DFT results

When CrP₅O₁₅ (Pc) is calculated with r²SCAN+U+rVV10, the mean Bader effective charge Q_B of Cr is 2.04 e, the mean Bader effective charge Q_B of P is 3.88 e and the mean Bader effective charge Q_B of O is -1.43 e.
We ran r²SCAN+rVV10 shifted to the HSE06 gap on C5H5BrCuN3O2 (P21/c) and found that its computed absorption threshold measured from the band-gap energy is 0.12 eV, its direct optical absorption onset E_onset at 10 μm⁻¹ is 3.49 eV, its 589 nm absorption coefficient due to k-conserving transitions is 3.3 per μm and its photovoltaic efficiency limit of a 0.5 μm film from direct optical transitions is 22.9 %.
When ZnAs (Imm2) is calculated with r2SCAN meta-GGA, the L* (CIELAB colour) is 75, the CIELAB a* is -5, the b* (CIELAB color) is 13 and the C*_ab is 14.
When ErZnGa (P6₃mc) is calculated with r2SCAN meta-GGA, the ε′(633 nm) is -8.3 and the imaginary part of the dielectric constant at a wavelength of 633 nm is 27.
When LiMn2(PO4)2·2H2O (P1) is calculated with r²SCAN+U shifted to the HSE06 gap, the index of refraction at 46° to the b-axis for a wavelength of 589 nm is 1.62, the real part of the refractive index at 589 nm with the electric field 42° off the a axis is 1.79 and the principal index of refraction at λ = 589 nm with vibration direction 39° from c is 1.81.
We ran r²SCAN+rVV10 on C₁₁H₁₆Ag₄I₄N₄ (P2/c) and found that its valence-band density-of-states effective mass is 4.6 m₀, its effective density of states in the valence band at 300 K is 2.5e+20 cm^-3 and its energy separation ΔE to the next valence band is 0.00 eV.
We ran r2SCAN meta-GGA on Y5Ru2Zn (I4/mcm) and found that its volume is 24.4 Å³/atom.
We ran r2SCAN meta-GGA on Nb₃Mn₂Fe (P4/mmm) and found that its PDOS(E_F) of niobium 4d orbitals per eV per atom of Nb is 0.50, its PDOS(E_F) of manganese 3d orbitals per eV per atom of Mn is 0.45 and its PDOS(E_F) of iron 3d orbitals per eV per atom of Fe is 0.77.